Calculated properties

* Al2 Ga2 P3 Sb1 in R3m, No. 160: PET-MAD-S 1.6 (machine-learned potential) volume 22.4 Å³/atom
* Co2 O6 Pd1 Rh1 in R3, No. 146, R3-type order, 50% pairs of dissimilar atoms: PBEsol volume 9.6 Å³/atom
* Ga1 N3 Sc2 in Cmcm, No. 63, under biaxial strain of +1.5% in the (100) plane: r2SCAN volume 12.8 Å³/atom
* Cu1 Fe2 In1 S4 in I-42m, No. 121: SevenNet-0 (machine-learned potential) volume 20.4 Å³/atom